Simulation summary

Bi2O2(SO4) (C2/c, No. 15); r2SCAN; formation energy -1.48 eV/atom